PBEsol run on rhombohedral YScBi2O6 (space group R3, #146) finished: E_f = -2.41 eV atom⁻¹
PBE run on trigonal ordered Al0.5Ga0.5N (space group P3m1, #156) finished: E_f = -0.96 eV atom⁻¹